Computed values

## K3CeP2S8 (space group P21/c), (010) face, terminated by K over K and S, from the bulk band edges
DFT-HSE06 results
IP: 5.21 eV

## NiAs-type TiAs (space group P63/mmc), (10-10) surface, ending in As over 2 Ti
DFT-r2SCAN results
WF: 4.69 eV

## Ti7P4 (space group C2/m), (001) face, terminated by Ti over Ti and P
DFT-r2SCAN results
WF: 3.55 eV

## germanium (Ge), vacancy–Si complex (V_Ge–Si_Ge)
DFT-HSE06 results
total spin moment for q = -3: 1 Bohr magnetons

## Lu2Ti4O11 (space group C2/c), Ti-on-Lu antisite defect, under the most favorable growth conditions for the defect
r2SCAN with HSE06 band edges results
remark: further charges may be stable
formation energy E_f of the defect with charge +1 for a Fermi level at the top of the valence band: -2.91 eV
formation energy E_f of the defect with charge 0 for a Fermi level at the top of the valence band: 0.91 eV
formation energy E_f of the defect with charge -1 for a Fermi level at the top of the valence band: 4.97 eV
formation energy E_f of the defect with charge -2 for a Fermi level at the top of the valence band: 9.26 eV

## CeAg2Ge2 (space group I4/mmm), (101) surface, ending in half a plane of Ce over Ag
DFT-r2SCAN results
sphere-integrated magnetisation of the outermost cerium atoms: 1.08 Bohr magnetons

## Cs3B6H12Se4Br (space group P63mc), missing H atom, Wyckoff site 6c, atomic coordinates 0.43, 0.57, 0.8
r2SCAN with HSE06 band edges results
N_unpaired (q = +1): 0.00
N_unpaired (q = 0): 1
N_unpaired (q = -1): 0.00

## GdCu (space group Pm-3m), (111) face, terminated by a half layer of Cu over Gd
DFT-r2SCAN results
sphere-integrated magnetisation of the outermost gadolinium atoms: 7.20 Bohr magnetons

## HfTiPd2Cu2In2 (space group P-4m2), (101) surface, ending in half a plane of Cu over 2 In
DFT-r2SCAN results
WF: 3.96 eV

## BaxCa1−xMoO4 (x = 0.9) (space group I41/a), randomly mixed alloy
DFT-HSE06 results
band gap from the valence band maximum to the conduction band edge near k = (0.38, 0.36, 1): 5.62 eV

## WC-type molybdenum mononitride (space group P-6m2), dilute Ta-for-Mo substitution
DFT-r2SCAN results
remark: with a chemical potential of 0.0 eV for the replaced atom
E_sol relative to the pure solute element: -1.88 eV

## Ag2InGaSe4 (space group I-4), N-for-Se substitution
DD-RSH-CAM results
(0/-) acceptor level above the valence band: 0.46 eV
(0/-) acceptor level below the conduction band: 1.14 eV

## CdSiN2 (space group I-42d), (102) face, terminated by N over Cd2Si2N2, from the bulk band edges
DFT-HSE06 results
E_vac − E_CBM: 3.50 eV

## delafossite AgFeO2 (space group R-3m), (01-15) surface, ending in half a plane of Ag over O
r2SCAN+U results
surface relaxation Δz of the outer Ag atoms (relative to the slab center, outward positive): -0.44 Å

## CdGaPS (space group R3m), Ga vacancy
r2SCAN with HSE06 band edges results
(3+/+) transition level above the valence band: 0.53 eV
(3+/+) transition level below the conduction band: 1.60 eV
(+/2-) transition level above the valence band: 1.25 eV
(+/2-) transition level below the conduction band: 0.88 eV
(2-/3-) triple acceptor level above the valence band: 1.60 eV
(2-/3-) triple acceptor level below the conduction band: 0.53 eV

## barium calcium niobate (Ba3CaNb2O9) (space group P-3m1), (01-12) face, terminated by a half layer of O over BaNb, from the bulk band edges
DFT-r2SCAN results
IP: 5.54 eV

## KCa(NH2)3 (space group P21/c), (100) face, terminated by a half layer of H over a half layer of H and N, from the bulk band edges
DFT-r2SCAN results
E_vac − E_CBM: 1.11 eV

## LaSi2P6 (space group Cmc21), (130) face, terminated by P (out of LaSiP2) over P, 3 P, LaSiP (out of LaSiP2) and LaSiP, from the bulk band edges
DFT-HSE06 results
IP: 5.27 eV

## Be2GeSiP4 (space group I-4), Ge-on-Si antisite defect, under the most favorable growth conditions for the defect
r2SCAN with HSE06 band edges results
E_form (E_F at midgap): 0.04 eV

## chalcopyrite AgGaSe2 (space group I-42d), (101) surface, ending in Ag over Se, from the bulk band edges
r2SCAN+rVV10 results
E_vac − E_CBM: 4.61 eV

## polar orthorhombic hafnium oxide (space group Pca21), Y–Si complex (Y_Hf–Si_Hf)
DFT-HSE06 results
remark: the host may rearrange around Si_Hf–Y_Hf(+2); another spin is within 0.1 eV
total spin moment for q = +2: 3 Bohr magnetons

## AgTiF6 (space group P-1), (001) face, terminated by a half layer of Ag over 2 F, from the bulk band edges
DFT-HSE06 results
E_vac − E_CBM: 7.77 eV

## PtIn6Ge2O9 (space group Fm-3m), Cr on Pt's site
DFT-HSE06 results
(+/0) donor level above the valence band: 0.82 eV
(+/0) donor level below the conduction band: 1.73 eV
(0/-) acceptor level above the valence band: 1.01 eV
(0/-) acceptor level below the conduction band: 1.54 eV

## AgGaGeS4 (space group I-4), Pr on Ag's site, in the growth that favours it most
r2SCAN with HSE06 band edges results
formation energy E_f of the defect with charge -4 for a Fermi level at the top of the valence band: 14.01 eV